First-principles data

TiFe2Co2Ni in P4/nmm, (201) surface / r2SCAN / specific surface energy: 2.45 J/m^2
(1 0 0)-oriented Ba1 Hf1 O6 Sn1 Sr1 surface in F-43m / r2SCAN / specific surface energy: 1.24 J/m^2
TaW3B4 in Pmm2, (110) surface / r2SCAN / specific surface energy: 2.62 J/m^2
(02-21)-oriented Ba4 Bi3 K1 Sr3 Te3 surface in R3 / r2SCAN+rVV10 / specific surface energy: 0.58 J/m^2
(21-30)-oriented Ag1 Pt3 Sn4 surface in P63/mmc / r2SCAN / specific surface energy: 1.02 J/m^2
Rb3Ga6Ge7As4 in F-43m, (311) surface / r2SCAN+rVV10 / specific surface energy: 0.62 J/m^2
(1 1 6)-oriented Ga1 Ge4 Hf9 surface in I4/mcm / r2SCAN / specific surface energy: 2.00 J/m^2
TmAl2Ge2 in P-3m1, (01-11) surface / r2SCAN / specific surface energy: 0.80 J/m^2
(1 1 0)-oriented Nb2 O6 Sn1 surface in C2/c / r2SCAN / specific surface energy: 0.69 J/m^2
(11-22)-oriented 6H-BaTcO3 surface in P63/mmc / r2SCAN / specific surface energy: 1.44 J/m^2
(01-13)-oriented Al1 O3 Ti6 surface in P-3m1 / r2SCAN (remark: perhaps lowered by a distortion) / specific surface energy: 1.67 J/m^2
Na3Ge5TaO14 in P321, (10-11) surface / r2SCAN / specific surface energy: 0.92 J/m^2
(1 0 0)-oriented B37 N35 surface in P1 / r2SCAN / specific surface energy: 1.44 J/m^2
(1 5 1)-oriented Co2 Fe1 Si3 surface in Cmmm / r2SCAN / specific surface energy: 1.64 J/m^2
(1 0 3)-oriented Al1 Ge2 Li1 P4 surface in I-4 / r2SCAN (remark: may be polar) / specific surface energy: 0.82 J/m^2
(-4 3 1)-oriented Hf1 Pb6 Sn2 Te13 Y2 surface in P-1 / r2SCAN+rVV10 / specific surface energy: 0.42 J/m^2
CaCu2O4 in I41/a, (211) surface / r2SCAN+U+rVV10 / specific surface energy: 1.60 J/m^2
HgCd3Ta4O14 in C2/m, (40-1) surface / r2SCAN / specific surface energy: 1.12 J/m^2
(0001)-oriented O1 Sb3 Zr5 surface in P63/mcm / r2SCAN (remark: perhaps lowered by a distortion) / specific surface energy: 0.97 J/m^2
(1 0 1)-oriented Cr2 O11 Te4 surface in P21 / r2SCAN / specific surface energy: 0.72 J/m^2
(1 0 0)-oriented O4 Si1 Th1 surface in P21/c / r2SCAN / specific surface energy: 0.90 J/m^2
Ca9Y2O12 in Cmcm, (001) surface / r2SCAN / specific surface energy: 1.03 J/m^2
(0 1 0)-oriented Ba2 Pt1 surface in Pnma / r2SCAN+rVV10 / specific surface energy: 0.42 J/m^2
(01-12)-oriented C1 Nb2 surface in P-3m1 / r2SCAN+rVV10 / specific surface energy: 3.00 J/m^2